According to HSE06, PbBe3O4 in P-62c, No. 190 has a formation enthalpy of -2.29 eV/atom. At the r²SCAN level, Li6Hg3Al4SiS14 in P3, No. 143 shows a formation enthalpy of -1.13 eV/atom. Experimentally, Na2C2 (I41/acd) has a formation enthalpy of 17.18 kJ/mol (298 K). At the r2SCAN+rVV10 level, NaC (sodium carbide) in Immm, No. 71 shows a formation enthalpy of 0.02 eV/atom. According to r²SCAN, WMo2B2 in P4/mbm, No. 127 has a formation enthalpy of -0.37 eV/atom.